Computed values

1. As<sub>2</sub>ScY<sub>2</sub> (P4/mbm), neutral arsenic self-interstitial (As<sub>i</sub>), 30-atom host supercell, chemical potentials taken from the elemental phases: hybrid DFT (HSE06) (remark: doubtful: it includes the strain energy of another functional's geometry) defect formation energy -1.56 eV